Computed values

Q: What does r2SCAN+rVV10//rev-vdW-DF2 give for the reaction Ru(cyclo[CCHCHCHCHCH])(chd)* → Ru(chd)* + cyclo[CCHCHCHCHCH]* on Ru(0001) precovered with 7.5 CO per nm² (1.59 nm² cell, chd: 1,3-cyclohexadiene) (remark: this method puts whole depositions too far uphill)?
A: The reaction energy at infinite separation of the adsorbed species is 0.16 eV.

Task: estimate the r2SCAN+rVV10 result for the reaction Mo(CO)6 → Mo(CO)5* + CO* at a full inhibitor layer of butanoic acid (bound by nPrCOOH → C4H7O* + O* + ½ H2; 3.9 per nm²) on Mo(110) (clean surface) (A = 1.54 nm² per cell) (remark: not checked against measurements; the inhibitors move aside, over an unknown barrier).
Answer: reaction energy with the products still adsorbed, referenced to the separated reactants -0.14 eV

Task: estimate the rev-vdW-DF2 result for SiCl2CH2CHCH2 dissociation into CH2CHCH2 and SiCl2 on the Ni-terminated (100) surface of δ-Ni2Si (lattice axes b < a < c) (remark: not checked against measurements).
Answer: reaction energy at infinite separation of the adsorbed species 0.30 eV

Q: What does rev-vdW-DF2 give for the CH3NH* → CH2NH* + H* step on the Al-terminated γ-TiAl(110) slab (remark: not checked against measurements)?
A: The reaction energy at infinite separation of the adsorbed species is 0.26 eV.

Task: estimate the optB88-vdW//rev-vdW-DF2 result for the HF(a) → F(a) + H(a) dissociation step on the Al/Ni-terminated NiAl(110) facet (remark: not checked against measurements).
Answer: reaction energy at infinite separation of the adsorbed species -1.14 eV

Q: What does rev-vdW-DF2 give for the bond-breaking step that turns adsorbed SiHF3 into adsorbed SiHF2 plus fluorine adatom on Co/Si-terminated CoSi(100) (remark: not checked against measurements)?
A: The reaction energy at infinite separation of the adsorbed species is 0.30 eV.

Q: What does rev-vdW-DF2 give for NHNH(a) → NHN(a) + H(a) on the Ir(111) facet (remark: not checked against measurements)?
A: The reaction energy at infinite separation of the adsorbed species is -0.06 eV.

Task: estimate the RPBE//r2SCAN+rVV10 result for the etch step Cl2(g) → 2 Cl (each on 1 Si) (Cl2 breaking its Cl-Cl bond) on adsorbate-free Si(100)-p(2×2), buckled dimers (surface area of 1.18 nm² per cell) (remark: not checked against measurements).
Answer: reaction energy relative to the separated reactants -4.48 eV and energy of reaction at the most stable site found, referenced to the separated reactants -4.45 eV

Q: What does rev-vdW-DF2 give for CH3CH2CH(a) → CH3CH2C(a) + H(a) on the Pt(111) facet (remark: not checked against measurements)?
A: The reaction energy at infinite separation of the adsorbed species is -0.80 eV.

Q: What does optB88-vdW//rev-vdW-DF2 give for the NO(a) → N(a) + O(a) dissociation step on the Ni/Si-terminated NiSi(111) facet (remark: not checked against measurements)?
A: The reaction energy at infinite separation of the adsorbed species is -2.61 eV.

Task: estimate the r2SCAN on r2SCAN+rVV10 geometries result for the reaction Si-H + H2O → Si-OH + H2 of one molecule with one Si-H bond in hydrogenated a-Si containing 10 atomic percent hydrogen (represented by H12Si108) (at one 1.5 Å bond picked as typical, with the attacked Si bonded to 2 H and 2 Si, and the leaving H to 1 Si) (remark: the same calculation in r2SCAN+rVV10 missed its lab check on reaction energies; a learned potential made the glass; some cells of the glass have a lower form).
Answer: reaction energy ΔE (from the isolated molecule and bare glass, byproduct released as gas, negative if favorable) -0.56 eV

Task: estimate the optB88-vdW//rev-vdW-DF2 result for the reaction AlH(CH3)2F* + RhF5* → Rh(CH3)F5* + AlH(CH3)F* on Al/Rh-terminated RhAl(110) (remark: this method puts whole depositions too far uphill; a pose with a barely broken bond is lower).
Answer: reaction energy at infinite separation of the adsorbed species 0.89 eV